First-principles data

At the derived from HSE06, and from the study of doping limits (r2SCAN, against HSE06's band edges) level, Ag₂CdSiS₄ (Pmn2₁) shows a Fermi energy range ΔEF between the two doping limits of 1.19 eV.

At the r2SCAN+rVV10 level, Zn₃₂CTe₂₄Se₈ (Cmm2) (no spin) shows a formation energy of -0.5 eV/atom.

According to DFT (r2SCAN), the (211) surface of Ir3Ge7 (Im-3m) has a r2SCAN energy change on adsorption of H₂O without dissociation of -0.44 eV.

At the DFT (r2SCAN) level, the Li-Pd-Al compound Li₂PdAl (F4̄3m) shows a bulk modulus B of 73 GPa.